r2SCAN predicts that tetragonal RhPd6Pt [P4/mmm, #123] has a magnetic moment per atom of 0.49 μ_B/atom.
r2SCAN gives tetragonal Pt2NiIn [I4/mmm, #139] a magnetic moment per atom of 0.24 μ_B/atom.
r2SCAN gives Na3NpO4 [Fmmm] a magnetic moment per atom of 0.00 μ_B/atom.
r2SCAN+U predicts that Ni2Mn3O8 [C2/m] has a magnetic moment per atom of 0.38 μ_B/atom.
r2SCAN+U predicts that triclinic CoV5O12 [P1, #1] has a magnetic moment per atom of 0.33 μ_B/atom.
r2SCAN+U gives Bi6VO8(PO4)2 [C2] a magnetic moment per atom of 0.00 μ_B/atom.
r2SCAN predicts that orthorhombic Ti5Zn6In [Immm, #71] has a magnetic moment per atom of 0.00 μ_B/atom.
r2SCAN predicts that EuY2S4 [Pnma] has a magnetic moment per atom of 1.00 μ_B/atom.